HSE06 on r2SCAN geometries gives a Ga atom (bonded to 4 O; 2.54 Å from the defect) at interstitial H (charge -1; as H on metal; nearest metals Ga at 1.7 Å, In at 2.3 Å, Ga at 2.5 Å, Ga at 2.6 Å and Zn at 3.1 Å) in amorphous InGaZnO4 cooled from the melt at 270 K/ps (remark: such values missed their lab check; a learned potential made the glass; usually not the lowest form at this charge) a ⁷¹Ga NMR quadrupolar coupling parameter C_Q of -12.2 MHz.